Calculated properties

Crystal	Case	Functional	Remark	C_Q (e²qQ/h) of ⁷¹Ga [MHz]
low-density a-InGaZnO4 (ρ = 4.75 g/cm³)	Ga atom (bonded to 4 O; 3.60 Å from the defect) at interstitial H (charge -1; as H on metal; nearest metals Ga at 1.6 Å, In at 2.3 Å, Zn at 2.7 Å, Ga at 3.0 Å and Ga at 3.0 Å)	HSE06 on r²SCAN geometries	such values missed their lab check; a learned potential made the glass; usually not the lowest form at this charge; includes a lasting rearrangement of the glass; the sign means little, as η is near 1	15.2